{"compound": "Al₄Ca", "space_group": "I4/mmm, No. 139", "method": "r²SCAN", "red-green coordinate a* minus yellow-blue coordinate b*": 9}